Calculated properties

ωB97X-D3(BJ) gives the protonolysis reaction W(CH3)6(g) + HI(g) → W(CH3)5I(g) + CH4(g) a r(W–I) for the bond formed in the first product of 2.66 angstrom, a Mayer bond order (MBO) of the newly formed W–I bond in the first product of 1.07, a net atomic charge of W in the first product by Hirshfeld partitioning of 0.59 e, a distance between the newly bonded H and C atoms in the second product of 1.10 angstrom and a H-C Mayer BO (bond formed, product 2) of 1.00.

TASK predicts that a near-interface V_Si in the HfO2/SiO2/Si(001) gate stack (4.4 Å into the Si from interface 1, the upper (001) face of Si against SiO2, at a site bonded to 4 Si) (remark: one site in one model; shallow levels aren't counted; a nearby site is lower; a lower state of another sort isn't counted; the defect moves or rebonds away from this site; a broken-symmetry spin state) has a thermodynamically stable charge state with the Fermi level at the Si valence band maximum of 0.00 e and a thermodynamically stable charge state for EF at the Si CBM of -2 e.

r²SCAN+rVV10 gives the reaction Si-O + NH3 → Si-NH2 + H-O of one molecule with one Si-O bond in glassy CaMgSi2O6 (at one 1.68 Å bond picked as typical, with the attacked Si bonded to 4 O, and the leaving O to 2 Si and 1 Mg at angles of 96° and 126° to the bond, with the molecule beside it, before it reacts) (remark: a learned potential made the glass; other bonds change too) a Bader effective charge of the Si being attacked of 3.21 e, a net atomic charge of the leaving O from Bader analysis of -1.66 e, a net Bader charge on the reacting molecule's N of -1.37 e and an AIM charge on the hydrogen atom being transferred of 0.48 e.

PBEsol on r²SCAN geometries gives one impact of a neutral 25 eV Ar atom on WSe2 (monolayer) (incident along the normal, aimed at a point 0.1 Å from the highest atom, which is Se, on a line that passes 0.10 Å from Se at the top and 1.81 Å from W 1.7 Å below the top, slab at 0 K, at the moment of the greatest force on the projectile) (remark: not checked against measurements; one trajectory, not a mean) a potential energy with respect to the substrate at rest and the projectile at infinite separation of 16.61 eV.

HSE predicts that the Al_Ge-O_i complex in diamond-cubic Ge (No. 227) (in its lowest form at each charge) has a formation enthalpy change ΔHf of the defect (q = -1, EF = E_VBM) at -1.5% hydrostatic volumetric strain of 109 meV, a formation enthalpy change ΔHf of the defect (q = -1, EF = E_VBM) at +1.5% hydrostatic volumetric strain of -109 meV, a ΔEf at -2% biaxial strain in the (001) plane, lowest-energy defect orientation, q = -1, EF = E_VBM of 75 meV, a ΔEf at +2% biaxial strain in the (001) plane, lowest-energy defect orientation, q = -1, EF = E_VBM of -372 meV, a change in defect formation energy at -1% strain under uniaxial stress along [110] for charge state -1, most favorable orientation, Fermi level at the VBM of -56 meV and a change in defect formation energy at +1% strain under uniaxial stress along [110] for charge state -1, most favorable orientation, Fermi level at the VBM of -125 meV.

DD-r²SCAN gives the Fe_Ga-S_O complex in β-Ga2O3 (in its lowest form at each charge) (remark: the supercell may bias an open shell's anisotropy; not checked against measurements) a linear strain dependence of the formation energy under in-plane biaxial tension on (001), defect charge +2, Fermi level pinned at the valence band edge of -125 meV/% and a rate of change of formation energy with axial tensile strain, stress applied along [100] only, charge +2, electron chemical potential at the valence band maximum of 23 meV/%.

TASK predicts that In on Al's site near the interface of Al2O3 on As-terminated In0.5Ga0.5As(001) (0.4 Å into the amorphous Al2O3 from interface 1, the upper As-terminated (001) face of In0.5Ga0.5As against Al2O3, at a site bonded to 4 O) (remark: one site in one model; includes a wider rearrangement of the stack; not converged with the cell's size; the same calculation in HSE06 missed its lab check) has an effective electron correlation energy, U_eff, of the defect in charge state -1 of -0.80 eV.

ωB97M-V/SMD//B3LYP-D4 gives the aqueous cleavage of the Si-O bond of Si(OH)2F-OH by F⁻ with NH4⁺ (3 further explicit waters, etchant at 1 mol/L, its parts already together, associative path) (remark: this method missed its lab check) an effective activation Gibbs energy at 25 °C (maximum rise above the lowest preceding minimum, reactants included) of 50.1 kJ mol⁻¹ and a log10 of the Eyring rate constant per bond (s⁻¹) at 25 °C and 1 M preassociated etchant of 4.0.

optB88-vdW//rev-vdW-DF2 predicts that the elementary step *SiHCl3 → *SiCl3 + *H on Si-terminated C54-TiSi2(111) in the presence of 4.4 preadsorbed CH3CH(CH3)O per nm² (1.36 nm² cell) (remark: the same calculation in rev-vdW-DF2 missed its lab check on clean surfaces' barriers; the surface itself rearranges; the layer rearranges into a lower form than its reference; the layer has a lower arrangement that the search missed; the barrier may be too high, as the path starts above the reactants' lowest state; counts from the reactant's rearranged layer; the top may be too high, as its layer is in a higher form than the reactant's; the search may have missed a lower arrangement of the layer; the barrier may be too low, as DFT didn't follow the whole path) has an energy barrier for the surface reaction from the adsorbed initial state of 1.57 eV.

r²SCAN predicts that an O atom (bonded to 2 In, 1 Ga and 1 Zn; to 3 In, 1 Ga and 1 Zn without the defect; 3.92 Å from the defect) at interstitial H (charge -1; as a hydroxyl; nearest metals Ga at 2.3 Å, Ga at 2.5 Å, In at 2.6 Å, In at 3.1 Å and In at 3.2 Å) in amorphous In-Ga-Zn oxide (In:Ga:Zn = 3:2:1) (remark: such values missed their lab check; a learned potential made the glass; metals trap two of the electrons, and in HSE06 such forms are almost never as stable as charge +1; includes a lasting rearrangement of the glass) has a nuclear quadrupole coupling constant C_Q of ¹⁷O of 2.57 MHz and an EFG tensor asymmetry of 0.83.

r²SCAN+rVV10 predicts that 6-layer MoS2 in the AbA–BcB–CaC–AbA–BcB–AbA stacking order (bottom to top) (sites lettered from the bottom, anions in capitals) (remark: not checked against measurements) has an interlayer binding energy per interface of 22.18 meV/Å^2.

HSE06 on r²SCAN geometries gives a Zn atom (with a share of the trapped electrons; neighbours O at 1.98, 1.98 and 2.18 Å; nearest metal In at 2.58 Å; 1.77 Å from the defect) at an O vacancy (charge 0; the missing O was bonded to 3 In and 1 Zn; nearest metals Zn at 1.8 Å, In at 1.8 Å, In at 2.5 Å, In at 2.7 Å and Zn at 3.8 Å) in amorphous oxide of In and Zn in the atomic ratio 2:1 (remark: such values missed their lab check; a learned potential made the glass; the sign means little, as η is near 1) a ⁶⁷Zn quadrupole coupling constant (C_Q) of -19.1 MHz and an EFG tensor asymmetry of 0.96.

HSE gives a silicon dangling bond back-bonded to three O atoms with an H atom added, near the interface of SiO2 on silicon(110) (model 2) (3.5 Å into the amorphous SiO2 from interface 1) (remark: one site in one model; a lower structure may be missing; this method missed its lab check) a H binding energy, EF at the top of the Si valence band, reference interstitial H 4.1 Å into amorphous SiO2, positive when bound of 1.86 eV, a H binding energy (positive if bound) relative to interstitial H 4.1 Å into amorphous SiO2, Fermi level at mid-gap of Si of 2.98 eV and a H binding energy, EF at the bottom of the Si conduction band, reference interstitial H 4.1 Å into amorphous SiO2, positive when bound of 3.43 eV.

GGA-PBEsol predicts that an isolated In adatom on Al(111) (remark: the same calculation in r2SCAN+rVV10 missed its lab check on barriers) has an adatom migration barrier for hopping in the most favorable direction of 0.031 eV.

r²SCAN ΔSCF gives the Na_Mg-Vac_O complex in B1 MgO (charge -1, atom: O with 5 Mg at 2.01 to 2.09 Å and 1 Na at 2.24 Å, 2.2 Å from the defect) (remark: such values missed their lab check) an O 1s XPS chemical shift relative to the defect-free host of -0.80 eV, an O 1s initial-state CLS vs. defect-free bulk of -0.84 eV and a screening contribution to the O 1s binding-energy shift with respect to the pristine crystal of 0.04 eV.

LAK on r²SCAN geometries gives a Zn atom (bonded to 4 O; 3.82 Å from the defect) at interstitial H (charge -1; as a hydroxyl; nearest metals Zn at 2.3 Å, Zn at 2.5 Å, Zn at 2.8 Å, Zn at 3.0 Å and Zn at 3.4 Å) in amorphous oxide of Ga and Zn in the atomic ratio 1:5 (remark: such values missed their lab check; a learned potential made the glass; metals trap two of the electrons, and in HSE06 such forms are almost never as stable as charge +1; includes a lasting rearrangement of the glass) a ⁶⁷Zn quadrupole coupling constant (C_Q) of -18.9 MHz.

HSE06 (partly with r²SCAN force constants) + T-matrix and Boltzmann transport predicts that the point defect K_C in 4H-SiC (No. 186) (4H polytype, hexagonal (h) C site, charge +1, 2 unpaired electrons, no free-carrier scattering, 1e20 defects/cm³, averaged over directions) (remark: the same calculation in r2SCAN missed its lab check on dopants that give free carriers; the defect's scattering is probably a little low; leaves out scattering by the defect's spin or reorientation; from a small supercell, whose images affect the defect strongly) has a lattice thermal conductivity (LTC) at T = 200 K of 290 W/m·K, a lattice thermal conductivity (LTC) at T = 400 K of 135 W/m·K and a lattice thermal conductivity (LTC) at T = 600 K of 93.7 W/m·K.

r²SCAN gives Ge/Sn co-substituted Pca2₁ ZrO2 (Ge on 3.12% of cation sites, Sn on 3.12% of cation sites) (stress-free, one quasi-random Zr30GeSnO64 cell, single domain, axis 1 the long one and 3 along the polarization as counted from fluorite) (remark: not checked against measurements) an elastic stiffness constant C11 of 287 GPa, an elastic stiffness constant C22 of 368 GPa, an elastic stiffness constant C33 of 373 GPa, an elastic stiffness constant C23 of 122 GPa, an elastic stiffness constant C13 of 79 GPa and an elastic stiffness constant C12 of 106 GPa.

PBEsol ΔSCF on r²SCAN+rVV10 geometries predicts that a C atom (in C4H10O2Sb; bonded to 2 H, O and C; one of 2 alike) of the adsorbed product of the step N-H* + Sb(OEt)3 → N-Sb(OEt)2* + EtOH on β-Si3N4(0001) surface with 6.0 NH2 and 6.0 NH groups per nm² (coverage 0.67 per nm²) (remark: its lab check passed, but had no case like this; the product may have lower forms; less sure, as electrons probably drifted into a level that the hole pulls down) has a C 1s binding energy (referenced to the vacuum level of the adsorbate-free surface, calibrated to one measured line) of 290.04 eV.

HISS predicts that the N_O-H_i complex in bixbyite In2O3 (net spin 1 μB at charge +1 and 0 μB at charge 0, in a metastable form at charge +1) (remark: one charge is never the lowest (negative U); the host also self-traps holes; such values missed their lab check) has a vertical PL energy, valence band hole captured by the defect at q = 0 of 0.30 eV and an optical ionization energy (vertical) for hole detrapping from charge +1 of 2.47 eV.

r²SCAN + harmonic transition-state theory gives near-interface trivalent silicon (two Si back bonds, one O back bond), HfO2 on Si(001) (0.6 Å into the Si from interface 2, the lower (001) face of Si against HfO2, total charge 0, reaction: Si-H → bare Si + H on a nearby anion) (remark: one path at one site in one model; an end point may not be fully relaxed; only H's modes are counted, with one too many at the saddle; no tunnelling; the same calculation in HSE06 missed its lab check) a kH/kD for the forward reaction at 125 °C of 1.6 and a kH/kD for the forward reaction at 400 °C of 1.3.

HSE06 ΔSCF on r²SCAN+rVV10 geometries predicts that a surface O atom (bonded to Si, and to Sb of the adsorbate; 0.4 Å below the adsorbate-free surface's top heavy atom) beside the adsorbed product of the step O-Sb(NMe2)2* + H → O-Sb(NMe2)(NMeCH2)* + H2 (earlier: Sb(NMe2)3 binds at O-H and loses NMe2 as HNMe2) on α-cristobalite SiO2(101) surface with 4.9 single silanol groups per nm² (coverage 0.61 per nm²) (remark: its lab check passed, but had no case like this; the product may have lower forms; less sure, as electrons probably drifted into a level that the hole pulls down) has an O 1s binding energy (referenced to the vacuum level of the adsorbate-free surface, calibrated to one measured line) of 536.73 eV and a XPS chemical shift of O 1s from the substrate component of -1.22 eV.

PBEsol ΔSCF on r²SCAN+rVV10 geometries gives a surface Ni atom (bonded to 9 Ni, and to Cl and Mo of the adsorbate; 0.1 Å above the adsorbate-free surface's top heavy atom; one of 2 alike) beside the adsorbed product of the step MoCl5 → MoCl4* + Cl* on bare Ni(111) (coverage 1.20 per nm²) (remark: its lab check passed, but had no case like this; the product may have lower forms; about the mean of a spin-split line) a XPS chemical shift of Ni 2p3/2 from the substrate component of -0.12 eV.

G₀W₀@r²SCAN + r²SCAN relaxation energies gives the point defect Ru_Mg in MgZn3Se4 (No. 215) (an ordered alloy) (remark: less sure for a partly filled d or f shell; the host's gap may be too narrow; not converged with the cell's size; not checked against measurements) a (+1/+2) thermodynamic transition level above the valence band edge of 0.97 eV.